Q: What does WC give for AlS₂Se₂W in Cmmm?
A: The density of states within about 0.4 eV of the Fermi level is 0.559 states/eV per atom.

Task: estimate the r²SCAN result for Pt₂RuV in P4/mmm (remark: doubtful).
Answer: density of states within about 0.4 eV of the Fermi level 0.784 states/eV per atom, spin polarisation near the Fermi level 33.98 % and largest spin moment on one atom 1.164 μB